VCrS4 (I-4), 1 + 1 superlattice
functional: TPSS
remark: doubtful: it includes the strain energy of another functional's geometry
formation energy: -0.4 eV per atom

trigonal CdZn3SeSTe2 (P3m1), superlattice, 2/2 stacking
functional: DFT (LDA)
density: 5.651 g/cm³
mean distance to the nearest neighbour: 2.467 Å
lattice constant a: 4.090 Å
lattice constant c: 27.37 Å
mean distance from Se to its 4 nearest neighbours: 2.474 Å
mean distance from S to its 4 nearest neighbours: 2.420 Å

orthorhombic PdPtNi2Zn4 (Pmmm), superlattice, 2/2 stacking
functional: DFT-PBEsol
formation energy: -0.4 eV per atom

HgZnS2 (P3m1)
functional: DFT-PBEsol
density: 6.165 g/cm³
mean distance to the nearest neighbour: 2.378 Å
lattice constant a: 3.948 Å
lattice constant c: 6.587 Å
mean distance from Hg to its 4 nearest neighbours: 2.518 Å

monoclinic Ga6P5As (Cm)
functional: DFT-PBEsol
mean distance from Ga to its 4 nearest neighbours: 2.370 Å

monoclinic Cd4S2TeSe (Pm), superlattice, 1/1 stacking
functional: mBJ
mean electron effective mass: 0.21 electron masses

rhombohedral LaYLuAlO6 (R3), superlattice, 1/1 stacking
functional: DFT-r2SCAN
hole mass (harmonic mean over directions): 2.586 m_e

WS2 (tungsten disulfide), isolated sheet, 180°-twisted bilayer with S in the hollow position
functional: SCAN
electron affinity: 4.0 eV

trigonal FeNiSeTe (P3m1), superlattice, 3/3 stacking
functional: DFT-PBE
calculated band gap: 0.0 eV

NiAgCu2 (I4/mmm)
functional: DFT-r2SCAN
remark: doubtful: it includes the strain energy of another functional's geometry
formation energy: 0.2 eV per atom

hexagonal Ta2CN (P-62m), superlattice, 2/2 stacking
functional: PET-OMat-S (machine-learned potential)
volume: 12 Å³ per atom

MoSeTe, isolated sheet
functional: DFT-r2SCAN
remark: doubtful
electron affinity: 4.3 eV